DFT results

[r2SCAN+rVV10] (101̄0) C14 Cr₂Ti surface, 4.2 Å film: D(E) averaged from about 0.2 eV below to about 0.2 eV above EF = 1.337 states/eV per atom
[HISS] LiO2 (space group Pa-3), (001) surface, 12.0 Å film: D(E) averaged from about 0.2 eV below to about 0.2 eV above EF = 0.265 states/eV per atom
[BEEF-vdW] Y3NiIn2Ga3 (space group P-62m): D(E) averaged from about 0.2 eV below to about 0.2 eV above EF = 0.439 states/eV per atom
[PBEsol] ordered Ba₀.₅Sr₀.₅AgZn (space group P3̄m1): D(E) averaged from about 0.2 eV below to about 0.2 eV above EF = 0.624 states/eV per atom, Hill shear modulus = 12.16 GPa, VRH Young's modulus = 32.98 GPa, elastic stiffness c11 = 67.68 GPa, elastic stiffness c12 = 44.45 GPa, elastic stiffness c13 = 29.44 GPa
[BLYP] (001) Al₂AuCu₃ surface (space group I4₁/amd), 5.7 Å film (remark: doubtful): D(E) averaged from about 0.2 eV below to about 0.2 eV above EF = 0.279 states/eV per atom
[HSE12s] (100) CuInPt₂ surface (space group I4/mmm), 4.0 Å film (remark: doubtful): D(E) averaged from about 0.2 eV below to about 0.2 eV above EF = 0.225 states/eV per atom
[r²SCAN] LaGa3Al (space group I4mm), (100) surface, 11.2 Å film: D(E) averaged from about 0.2 eV below to about 0.2 eV above EF = 0.314 states/eV per atom
[WC] (0001) Ir surface (space group P6₃/mmc), 15.5 Å film: D(E) averaged from about 0.2 eV below to about 0.2 eV above EF = 1.260 states/eV per atom
[vdW-DF3-opt2] (010) Te₃TiZr surface (space group P2₁/m), 3.8 Å film: D(E) averaged from about 0.2 eV below to about 0.2 eV above EF = 1.012 states/eV per atom
[HSE06] (112̄0) CuLa₂Si₂Zn surface (space group P6̄m2), 8.3 Å film: D(E) averaged from about 0.2 eV below to about 0.2 eV above EF = 0.595 states/eV per atom
[TASK] Mg3Pt7 (space group C2/m), (100) surface, 13.9 Å film: D(E) averaged from about 0.2 eV below to about 0.2 eV above EF = 0.536 states/eV per atom
[vdW-DF3-opt2] PtTe5 (space group P2/m), (100) surface, 15.3 Å film (remark: doubtful): D(E) averaged from about 0.2 eV below to about 0.2 eV above EF = 0.515 states/eV per atom
[HSE06] (100) BCuSc surface (space group Cmcm), 5.1 Å film (remark: doubtful): D(E) averaged from about 0.2 eV below to about 0.2 eV above EF = 0.438 states/eV per atom
[WC] In₂Pt₂Sr (space group C2/m): D(E) averaged from about 0.2 eV below to about 0.2 eV above EF = 0.418 states/eV per atom
[r²SCAN] C₂Ta₂V, (112̄0)-oriented slab, about 9 Å thick (on the ordered crystal's own axes): D(E) averaged from about 0.2 eV below to about 0.2 eV above EF = 0.580 states/eV per atom
[HSE06] BaCoSi2, (100) film, about 10 Å thick (on the ordered crystal's own axes), with La for the outermost Ba: D(E) averaged from about 0.2 eV below to about 0.2 eV above EF = 0.560 states/eV per atom